[r2SCAN+rVV10] amorphous SiO2 slab bearing 4.1 OH per square nanometer of surface, band of the O-C stretch of CH3 bonded to O (mixed with the bend of OH bonded to Si; the highest in wavenumber of 3 such; one mode per cell) at the reacting site before the step O-H* + O-Hf(OMe)3* → (O)2Hf(OMe)2* + MeOH (earlier: Hf(OMe)4 monomer binds at O-H and loses OMe as MeOH), cell area 1.5 nm² (remark: such values missed their lab check in r2SCAN+rVV10; one small patch, and a learned potential made the glass): ν̃_harm = 1209 cm⁻¹, harmonic frequency of the deuterated isotopologue (D replacing H) = 1198 cm⁻¹